Calculated properties

Task: estimate the HSE06 result for PdTeSe4 (P2/m).
Answer: D(E) averaged from about 0.4 eV below to about 0.4 eV above E_F 0.246 states/eV per atom and maximum zone-centre vibrational frequency of the computational cell 242.4 cm⁻¹